First-principles data

perovskite NdCuO3 (Pnma) by DFT (r2SCAN) -> density ρ 7.53 g/cc, energy above the lowest-energy combination of other phases -7 meV/atom
Zr21Si6C6N22 (P-3m1) by DFT (r2SCAN) -> density ρ 6.36 g/cc, energy above the lowest-energy combination of other phases 40 meV/atom, cohesive energy 6.99 eV atom⁻¹, Fermi-level density of states 0.08 per eV per atom
RbFe(CO3)2 (R3) by r²SCAN+U+rVV10 -> density ρ 3.24 g/cc, energy above the lowest-energy combination of other phases 27 meV/atom
VNiRh intermetallic (Imm2) by DFT (r2SCAN) -> density ρ 9.46 g/cc, energy above the lowest-energy combination of other phases 56 meV/atom, cohesive energy 5.21 eV atom⁻¹, Fermi-level density of states 0.78 per eV per atom
K2Ag8MnAl5F28 (P2) by r²SCAN+rVV10 -> density ρ 4.94 g/cc, energy above the lowest-energy combination of other phases 25 meV/atom, cohesive energy 4.45 eV atom⁻¹
Ba3PS (P3m1) by r²SCAN+rVV10 -> density ρ 3.76 g/cc, energy above the lowest-energy combination of other phases 95 meV/atom, cohesive energy 4.20 eV atom⁻¹, Fermi-level density of states 0.14 per eV per atom
Na6O(SO4)2 (Fm-3m) by DFT (PBEsol) -> density ρ 2.54 g/cc, energy above the lowest-energy combination of other phases -17 meV/atom
Ta2Ru4SnGe (I41/amd) by DFT (r2SCAN) -> density ρ 12.98 g/cc, energy above the lowest-energy combination of other phases 38 meV/atom, cohesive energy 6.39 eV atom⁻¹, Fermi-level density of states 0.33 per eV per atom
indium aluminum selenide InAlSe3 (Cc) by DFT (r2SCAN) -> density ρ 4.63 g/cc, energy above the lowest-energy combination of other phases -13 meV/atom, cohesive energy 3.58 eV atom⁻¹
ScNi3Al2 intermetallic (P-3m1) by DFT (r2SCAN) -> density ρ 5.87 g/cc, energy above the lowest-energy combination of other phases 25 meV/atom, cohesive energy 4.81 eV atom⁻¹, Fermi-level density of states 0.50 per eV per atom
NbSbO4 (C2/c) by DFT (r2SCAN) -> density ρ 5.84 g/cc, energy above the lowest-energy combination of other phases 106 meV/atom, cohesive energy 5.56 eV atom⁻¹; vs measured: NbSbO4 (stibiocolumbite, Pna21): density 5.68 g/cm³
GeSi9 (C2221) by r²SCAN+rVV10 -> density ρ 2.61 g/cc, energy above the lowest-energy combination of other phases 53 meV/atom, cohesive energy 4.69 eV atom⁻¹
Ti2Mo2Al intermetallic (R-3m) by DFT (r2SCAN) -> density ρ 6.53 g/cc, energy above the lowest-energy combination of other phases 148 meV/atom, cohesive energy 5.00 eV atom⁻¹, Fermi-level density of states 1.12 per eV per atom
cesium scandium iridium silicide CsScIr5Si2 (P4/mmm) by DFT (r2SCAN) -> density ρ 11.04 g/cc, energy above the lowest-energy combination of other phases 192 meV/atom, cohesive energy 6.03 eV atom⁻¹, Fermi-level density of states 0.35 per eV per atom
magnesium gallium arsenide Mg3Ga12As14 (P3m1) by DFT (r2SCAN) -> density ρ 4.96 g/cc, energy above the lowest-energy combination of other phases 44 meV/atom, cohesive energy 3.21 eV atom⁻¹
Y3Pd2 (P4/mbm) by DFT (r2SCAN) -> density ρ 6.61 g/cc, energy above the lowest-energy combination of other phases 23 meV/atom, cohesive energy 4.83 eV atom⁻¹, Fermi-level density of states 0.67 per eV per atom
Ti2Si2AsTe (P4/nmm) by DFT (r2SCAN) -> density ρ 5.73 g/cc, cohesive energy 4.62 eV atom⁻¹, Fermi-level density of states 0.37 per eV per atom
uranium borocarbide (UBC) (I41/amd) by DFT (r2SCAN) -> density ρ 11.83 g/cc, energy above the lowest-energy combination of other phases 25 meV/atom, cohesive energy 6.92 eV atom⁻¹, Fermi-level density of states 0.63 per eV per atom
Ba31O30(OH)Cl (I4mm) by DFT (r2SCAN) -> density ρ 5.77 g/cc, energy above the lowest-energy combination of other phases 26 meV/atom, cohesive energy 5.13 eV atom⁻¹
magnesium selenide (MgSe) (P63/mmc) by DFT (r2SCAN) -> density ρ 4.20 g/cc, energy above the lowest-energy combination of other phases 19 meV/atom, cohesive energy 3.58 eV atom⁻¹; vs measured: MgSe (phase not stated): cohesive energy 662 kJ/mol (heats of formation); MgSe (rock salt, Fm-3m): density 4.2 g/cm³
Cu2Cd4ZnInS8 (P-42m) by DFT (r2SCAN) -> density ρ 4.67 g/cc, energy above the lowest-energy combination of other phases 46 meV/atom, cohesive energy 3.16 eV atom⁻¹, Fermi-level density of states 0.33 per eV per atom
potassium copper vanadium selenide K2CuVSe4 (Fddd) by DFT (r2SCAN) -> density ρ 3.79 g/cc, energy above the lowest-energy combination of other phases 16 meV/atom, cohesive energy 3.59 eV atom⁻¹
cesium niobium telluride CsNbTe2 (P63/mmc) by DFT (r2SCAN) -> density ρ 6.40 g/cc, energy above the lowest-energy combination of other phases 158 meV/atom, cohesive energy 3.66 eV atom⁻¹
Cu2CdO4 (I41/amd) by DFT (r2SCAN) -> density ρ 5.88 g/cc, energy above the lowest-energy combination of other phases 76 meV/atom, cohesive energy 3.68 eV atom⁻¹
Cu16CdGa15Se16S15At (P1) by r²SCANh -> density ρ 5.20 g/cc, energy above the lowest-energy combination of other phases 23 meV/atom
FeCuAl2 (Fm-3m) by DFT (r2SCAN) -> density ρ 5.72 g/cc, energy above the lowest-energy combination of other phases 24 meV/atom, cohesive energy 4.17 eV atom⁻¹, Fermi-level density of states 0.32 per eV per atom
platinum gallium germanide Pt2GaGe (P21/m) by DFT (r2SCAN) -> density ρ 13.65 g/cc, energy above the lowest-energy combination of other phases -17 meV/atom, cohesive energy 5.13 eV atom⁻¹, Fermi-level density of states 0.19 per eV per atom
Ba2SiAs4 (I-42d) by r²SCAN+rVV10 -> density ρ 5.00 g/cc, cohesive energy 3.99 eV atom⁻¹
Ho5Tm3Ir2Al2 intermetallic (F-43m) by DFT (r2SCAN) -> density ρ 9.93 g/cc, energy above the lowest-energy combination of other phases 6 meV/atom, Fermi-level density of states 0.53 per eV per atom
YPt8 intermetallic (I4/mmm) by DFT (r2SCAN) -> density ρ 18.86 g/cc, energy above the lowest-energy combination of other phases 50 meV/atom, cohesive energy 5.95 eV atom⁻¹, Fermi-level density of states 1.07 per eV per atom
silver bifluoride (AgHF2) (I4/mcm) by DFT (r2SCAN) -> density ρ 5.53 g/cc, energy above the lowest-energy combination of other phases -22 meV/atom, cohesive energy 3.17 eV atom⁻¹
YHf2Zr10C8O8 (C2/m) by DFT (r2SCAN) -> density ρ 6.51 g/cc, energy above the lowest-energy combination of other phases 103 meV/atom, Fermi-level density of states 0.12 per eV per atom